Computed values

1. bare Co(0001) vs. a-SiO2 (4.1 OH/nm²), initial uptake of HfCl4 after the inhibitor acetylacetone (enol) (100 Pa; a layer with a one-molecule gap in each cell wherever it stays), precursor partial pressure 10 Pa: transition-state theory on r2SCAN+rVV10 (no better than guessing on published processes) (remark: this method missed its lab check on sticking probabilities; first steps on ideal surfaces, not a film's selectivity; one patch of a glass that a learned potential made; the slab has a lower form; this approach missed its lab check on selectivity; uptake on Co(0001) may be too high) log10 of the ratio of the uptake rate on Co(0001) to that on SiO2 at 150 °C 0.0, log10 of the ratio of the uptake rate on Co(0001) to that on SiO2 at 250 °C 0.0, log10 of the ratio of the uptake rate on Co(0001) to that on SiO2 at 350 °C 0.0